DFT results

With AM05, we obtain for LiCsTeBr<sub>4</sub>Cl<sub>2</sub> (space group C2, No. 5) a mixing energy relative to CsLiTeCl<sub>6</sub> and CsLiTeBr<sub>6</sub> in the P312 structure of -0.210 meV/atom.